Simulation summary

compound & symmetry & system & method & remark & result \\
\hline
an O vacancy with added H near the interface of amorphous HfO2 on amorphous In3GaZn2O8 & - & 0.5 Å into the amorphous In3GaZn2O8 from interface 2 & HSE06 & one site in one model; the passivant doesn't stay bonded at the defect & net magnetic moment (spin only) in charge state +3 0.00 Bohr magnetons; H–O bond length, the shortest bond of the H atom, in charge state +3 0.992 Å; intrinsic atomic orbital (IAO) partial charge of H in charge state +3 0.37 e \\
zinc-blende AlAs & F-43m & Zr on Al's site, charge +1, no free-carrier scattering, 1e20 defects/cm³ & HSE06 (partly with r2SCAN force constants) + T-matrix and Boltzmann transport & the same calculation in r2SCAN missed its lab check on dopants that give free carriers; the defect's scattering is probably a little low & lattice thermal conductivity κ$_L$ at room temperature including only the force-constant perturbation of the defect 39.0 W/(m·K) \\
TiB2 & P6/mmm & H trapped at a vacancy of B, H next to 1 B, including the vacancy's formation, H taken from H2 gas, removed B referred to the pure element & r2SCAN+rVV10 on rescaled r2SCAN geometries & not checked against measurements & solution energy E$_{sol}$ excluding zero-point energy 3.05 eV; dissolution energy with r2SCAN zero-point correction 3.11 eV \\
NH$_3$* on Ni-terminated δ-Ni$_2$Si(100) (b < a < c) & - & 1.05 nm² cell & r2SCAN+rVV10//rev-vdW-DF2 & not checked against measurements & mean adsorption energy (per adsorbate, negative for favorable adsorption) at a surface density of 6.7 nm⁻² -0.74 eV \\